DFT results

formula  space group  case  method  result
ordered Cs1.5Li1.5As  R-3m, no. 166  -  MACE-MPA-0 (machine-learned potential)  lowest optical phonon at the zone centre (negative if imaginary) 29.73 cm⁻¹
ordered In0.75Ga0.25P0.75Sb0.25  R3m, no. 160  +3% [1-100] uniaxial strain, lateral dimensions fixed  PBE0  calculated smallest direct gap 1.109 eV; energy relative to the unstrained cell 8.704 meV/atom; uniaxial stress, positive in tension 3.456 GPa